Calculated properties

Q: What does HSE06 give for Ga on As's site next to a vacancy of As in zinc-blende GaAs (F-43m) (charge 0, spin 1/2, about C1 symmetry, nucleus: As with 4 Ga at 2.40 to 2.51 Å, 3.8 Å from the atom with the most spin)?
A: The ⁷⁵As NQCC is -34.6 MHz, the EFG asymmetry parameter η is 0.88, the Voronoi spin population of the atom is 0.057 electrons, the net s-electron spin within the atom's projector augmented-wave sphere is 0.004 electrons, the p-orbital spin population in the atom's PAW sphere is 0.027 electrons and the d-projected spin magnetization within the atom's PAW sphere is 0.001 electrons.